First-principles data

cubic perovskite lanthanum aluminium oxide, -0.8% biaxial strain in the (001) plane / PBEsol+D3(BJ) / effective mass of electrons: 0.49 m0
tetragonal FeGa3 (iron trigallide) [P42/mnm], +2.4% biaxial strain in the (001) plane / LAK / effective mass of electrons: 1.08 m0
Mg2TiSiO6 [R3], +1.6% biaxial strain in the (10-10) plane / r2SCAN / effective mass of electrons: 2.38 m0
InGaAlAs3 [P3m1] / LAK / effective mass of electrons: 0.07 m0
NbVO5 [Cm], +3% biaxial strain in the (001) plane / rev-vdW-DF2 (remark: doubtful) / effective mass of electrons: 0.82 m0
beta-quartz germanium(IV) oxide [P6222] / PBE / effective mass of electrons: 0.38 m0
orthorhombic BaCaTi2O6 (barium calcium titanium oxide) [Imm2] / PBE / effective mass of electrons: 0.85 m0
GeBi3SbTe7 [P3m1], at 1 GPa / LDA (VWN) (remark: doubtful: the gap is so narrow that the bands may be inverted) / effective mass of electrons: 0.10 m0
Ag2PbAsI [P3m1] / PBE+D3 / effective mass of electrons: 0.13 m0
AgAu3O2 [R-3m], -1.5% biaxial strain in the (0001) plane / PBEsol / effective mass of electrons: 0.76 m0
CdSnO3 [R32] / PBE / effective mass of electrons: 0.15 m0
orthorhombic Ta3N5 (tritantalum pentanitride) [Cmcm], -3% biaxial strain in the (001) plane / PBEsol / effective mass of electrons: 0.33 m0
trigonal Ge3Si3N8 [P31c], +3% biaxial strain in the (0001) plane, other dimensions held / PBEsol / effective mass of electrons: 0.33 m0
In2GaAlO6 [P-6m2], -2.25% biaxial strain in the (0001) plane, other dimensions held / r2SCAN / effective mass of electrons: 0.28 m0
hexagonal SnSiO4 [P-6m2] / PBE / effective mass of electrons: 0.53 m0
orthorhombic CdZn6O7 (cadmium zinc oxide) [Imm2], +2.4% biaxial strain in the (010) plane, other dimensions held / LDA (remark: doubtful: the gap is so narrow that the bands may be inverted) / effective mass of electrons: 0.06 m0
monoclinic Na2NiTiO4 (sodium nickel titanium oxide) [P2/m], +1.5% biaxial strain in the (100) plane / PBE (remark: doubtful) / effective mass of electrons: 1.88 m0
cubic CsRbHfCl6 (cesium rubidium hafnium chloride) [F-43m] / r2SCAN (remark: doubtful) / effective mass of electrons: 2.22 m0
rhombohedral InAl4P5 (indium aluminum phosphide) [R3m], -3% uniaxial strain along [0001] / PBEsol (remark: doubtful: the differences between the cells may be largely numerical noise or rounding) / effective mass of electrons: 0.34 m0
monoclinic GeSiAs2O [Cc], -3.6% biaxial strain in the (100) plane / r2SCAN / effective mass of electrons: 0.30 m0
monoclinic Sr2SeSO2 [Cc], +3% biaxial strain in the (001) plane / PBE+D4 / effective mass of electrons: 0.77 m0
orthorhombic IF3 (iodine(III) fluoride) [Cmc21], +4.5% shear strain between [001] and [010] / rev-vdW-DF2 / effective mass of electrons: 3.06 m0
WMoTe4 [P-6m2] / LDA / effective mass of electrons: 0.46 m0
tetragonal CsInTi2O6 (cesium indium titanium oxide) [P4/mmm], on the lattice of CsInHf2O6 / PBE (remark: doubtful: the gap is so narrow that the bands may be inverted) / effective mass of electrons: 0.28 m0